Simulation summary

r2SCAN+DMFT at 600 K, paramagnetic gives the rhodium vanadium oxide Rh3V2O10 (P21/c) a DFT+DMFT mass enhancement factor of 1.20, a DMFT electronic specific heat coefficient per formula unit of 42.0 mJ/(mol K²), a maximum root-mean-square z component of the instantaneous local moment in DMFT of 1.45 μ_B, a largest long-lived local moment of the paramagnet along a single axis from dynamical mean-field theory of 0.20 μ_B and a band gap of the paramagnetic state from DMFT of 0.0 eV.